DFT results

Q: What does transition-state theory on rev-vdW-DF2//r²SCAN+rVV10 give for the etch step (*O)3SiH + HF(g) + H2O(g) → (*O)3SiF + H2(g) + H2O(g) (HF replacing H, with H2O as the proton's relay) on α-cristobalite SiO2(101) with 4.9 Si-H per nm² (1.63 nm² cell) (remark: r2SCAN+rVV10 missed its lab check on barriers)?
A: The log10(k/s⁻¹) for barrier crossing from the adsorbed state at 25 °C is -7.8, the log10(k/s⁻¹) for barrier crossing from the adsorbed state at 250 °C is 0.2 and the log10(k/s⁻¹) for barrier crossing from the adsorbed state at 600 °C is 4.4.

Q: What does ωB97M-V//ωB97X-D3(BJ) give for the CoCl + H⁻ channel of DEA to gaseous CoHCl (remark: not checked against measurements)?
A: The minimum energy thermochemically required for the reaction at 0 K is 1.84 eV.

Q: What does r²SCAN give for Cl occupying Ru sites at the coincidence-lattice interface of RuAl(110) against Ta-terminated TaN(0001) (WC structure) (one solute atom per 1.51 nm², matched at 6:10 surface cells, rotated by 24.7°, TaN strained by 1.6% and -0.5%) (remark: this method missed its lab check; an idealized interface, with no sites tried inside the TaN; the host has moments that may be an artifact; the conductor would break within itself first)?
A: The Rice-Wang strengthening energy per solute atom (positive = strengthening, negative = embrittling), solute remaining on the TaN surface is -5.39 eV and the solute-induced change in the work of separation per unit area, with the solute left on the TaN fracture surface is -0.57 J m-2.

Task: estimate the HSE06 on r²SCAN geometries result for an O atom (neighbours Ga at 1.92 Å (which has 4 O), Zn at 1.97 Å (4 O), Zn at 2.01 Å (4 O), In at 2.26 Å (6 O); 2.45 Å from the defect) at an O vacancy holding one H (charge -1; as H on metal; the missing O was bonded to 1 In and 2 Zn; nearest metals Zn at 1.2 Å, In at 1.9 Å, Zn at 2.1 Å, Ga at 3.1 Å and Zn at 3.7 Å) in low-density amorphous structure of InGaZnO4 at 5.53 grams per cubic centimetre (remark: such values missed their lab check; a learned potential made the glass; metals trap two of the electrons, and in HSE06 such forms are almost never as stable as charge +1; includes a lasting rearrangement of the glass).
Answer: NQCC C_Q for ¹⁷O 2.43 MHz and asymmetry parameter of the nuclear quadrupole interaction 0.38

Task: estimate the rev-vdW-DF2 result for Rh(CH3C(O)CHC(CH2)O)(C2H4)2* on Rh(211).
Answer: intra-adsorbate C–H bond length 1.16 angstrom, intra-adsorbate Rh–O bond length 2.18 angstrom and intra-adsorbate C–O bond length 1.31 angstrom

Q: What does LAK on r²SCAN geometries give for an O atom (bonded to 4 Zn at 1.89 to 2.10 Å) in In-Ga-Zn oxide (amorphous, 1:1:2 metal atomic ratio) (defect-free, quenched sample 6) (remark: such values missed their lab check; a learned potential made the glass)?
A: The NQCC C_Q for ¹⁷O is -2.05 MHz.

Q: What does r²SCAN+rVV10//rev-vdW-DF2 give for the reaction CH3CH2CH2CH3* → CH3CH2CH2CH2* + H* on Al/Ni-terminated NiAl(110) (remark: not checked against measurements)?
A: The ΔE of reaction with adsorbates at infinite separation is 0.57 eV.

Task: estimate the HSE06 on r²SCAN geometries result for an O atom (neighbours Ga at 1.87 Å (which has 4 O), Ga at 1.90 Å (4 O), Ga at 2.13 Å (4 O); 2.45 Å from the defect) at an O vacancy (charge +1; the missing O was bonded to 3 Ga; nearest metals Ga at 1.8 Å, Ga at 1.9 Å, Ga at 2.6 Å, Ga at 3.1 Å and Ga at 3.5 Å) in Ga2O3 in the amorphous phase (remark: a learned potential made the glass; this form is never the stable one in HSE06).
Answer: l = 0 component of the spin population in the atom's PAW augmentation sphere 0.012 electrons and p-electron spin moment of the atom within its PAW sphere 0.045 electrons